We ran r²SCAN with semicore states on an O atom (bonded to 2 In and 2 Zn at 2.03 to 2.25 Å) (the higher in coupling of 2 such) in amorphous oxide of In and Zn in the atomic ratio 5:1 (sample 5, generated by quenching, no defect introduced) (remark: such values missed their lab check; a learned potential made the glass) and found that its ¹⁷O quadrupolar coupling constant C_Q is 3.43 MHz.